First-principles data

- monoclinic Na3GeSe3 in P21/c, #14: r²SCAN+rVV10 volume 25.1 Å³/atom